Crystal, Case, Functional, Remark, Result
surface-hydroxylated α-Al2O3(0001) with bridge-bonded OH at an areal density of 15.3 nm⁻², "band of the bend of OH bonded to two Al (one mode per cell) at the reacting site before the step O-HfCl3* + H2O → O-HfCl2(OH)* + HCl (earlier: HfCl4 binds at O-H and loses Cl as HCl), 1.4 nm² surface cell", rev-vdW-DF2, not checked against measurements, "infrared intensity (per cell, field normal to the surface) 14 km/mol"
clean Si(111)-2×2 with adatoms, "band of the Si-Si stretch of SiH2 bonded to C and Si (mixed with the motion of the slab's own bonds; one mode per cell) at the reacting site after the step SiH3CH3(g) → SiH2CH3* + H* (at an adatom and the nearest rest atom (bare Si and bare Si)), 1.5 nm² surface cell", r2SCAN+rVV10, "not checked against measurements; this method's intensities are noisy on Si and Ge, and weak ones by twofold or more; the product may have lower forms", "infrared intensity (per cell, field normal to the surface) 0.0 km/mol"
α-cristobalite SiO2(101) surface with 4.9 single silanol groups per nm², "band of the antisymmetric N-C stretch of CH3 bonded to N (mixed with the rock of CH3 bonded to N; skeletal bend at Si bonded to two C, N and O; one mode per cell) at the reacting site after the step O-H* + SiMe2(NMe2)2 → O-SiMe2(NMe2)* + HNMe2, 1.6 nm² surface cell", PBEsol, "not checked against measurements; the product may have lower forms; rough, from few k-points", "infrared intensity (per cell, summed over both in-plane directions) 31 km/mol"
amorphous Ta2O5 surface carrying 4.7 × 10¹⁴ OH/cm², "band of the Ta-O stretch of OH bonded to Ta (the higher in wavenumber of 2 such; 3 modes per cell), 1.3 nm² surface cell", PBEsol, "not checked against measurements; one small patch, and a learned potential made the glass; rough, from few k-points", "infrared intensity (per cell, summed over both in-plane directions) 72 km/mol"
hydroxyl-covered wurtzite-type ZnO(0001) with 5.6 bridged OH groups per nm², "band of the O-H stretch of OH bonded to three Zn (6 modes per cell), 1.1 nm² surface cell", r2SCAN+rVV10, not checked against measurements; the slab has an unscreened polarization field, "infrared intensity (per cell, field normal to the surface) 10 km/mol"
(0001)-oriented β-Si3N4 with 6.0 NH2 and 6.0 NH surface species per nm², "band of the N-H stretch of weakly hydrogen-bonded NH bonded to two Si (2 modes per cell) at the reacting site before the step Mo(CO)6 → Mo(CO)5* + CO, 1.5 nm² surface cell", rev-vdW-DF2, not checked against measurements, "infrared intensity (per cell, field normal to the surface) 25 km/mol"
AlN(10-10) passivated with one NH2 group on every outermost Al and one H atom on every outermost N, "band of the scissor of NH2 bonded to Al (2 modes per cell) at the reacting site after the step N-H* + Hf(NMe2)4 → N-Hf(NMe2)3* + HNMe2, 0.9 nm² surface cell", rev-vdW-DF2, not checked against measurements; the product may have lower forms, "infrared intensity (per cell, field normal to the surface) 13 km/mol"
clean Si0.5Ge0.5(001)-2×1, "band of the antisymmetric As-H stretch of AsH2 bonded to Si (one mode per cell) at the reacting site after the step AsH3(g) → AsH2* + H* (at the two atoms of one dimer (bare Si and bare Si)), 2.5 nm² surface cell", rev-vdW-DF2, not checked against measurements; the product may have lower forms, "infrared intensity (per cell, field normal to the surface) 5.0 km/mol"
GaN(0001) covered by 3/4 ML NH2 + 1/4 ML NH3 at Ga atop sites, "band of the N-H stretch of hydrogen-bonded NH3 bonded to Ga (the 3rd highest in wavenumber of 3 such; 3 modes per cell), 1.0 nm² surface cell", PBEsol, not checked against measurements; the slab has an unscreened polarization field, "infrared intensity (per cell, field normal to the surface) 1.6 km/mol"
otherwise hydrogen-terminated Ge(110) surface, "band of the Ge-H stretch of GeH bonded to three Ge (2 modes per cell) at the reacting site before the step GeH3* → GeH* + H2(g) (at two bonded surface atoms (Ge-GeH3 and Ge-H)), 1.4 nm² surface cell", rev-vdW-DF2, not checked against measurements, "infrared intensity (per cell, field normal to the surface) 21 km/mol"
"hydroxylated monoclinic HfO2(-111), with 2.3 terminal OH and 2.3 bridging OH per nm²", "band of the skeletal bend at Hf bonded to F and six O (mixed with the skeletal bend at W bonded to five F and two O; Hf-O stretch of OH bonded to two Hf; the 3rd highest in wavenumber of 4 such; 2 modes per cell) at the reacting site after the step O-H* + WF6 → O-WF5* + HF, 1.3 nm² cell", PBEsol, "not checked against measurements; the product may have lower forms; less sure, as it couples to atoms that were held", "infrared intensity (per cell, field normal to the surface) 23 km/mol"